Computed values

gaseous Mn(C2H12B2N)2 (C2H12B2N has SMILES [BH3-][N+]([BH3-])(C)C), from the I-42d polymorph, 4 formula units per primitive cell | r²SCAN on an unrelaxed geometry taken from a crystal | ΔE(S = 5/2 → S = 3/2) 176 kJ mol⁻¹ | ΔE(S = 5/2 → S = 1/2) 208 kJ mol⁻¹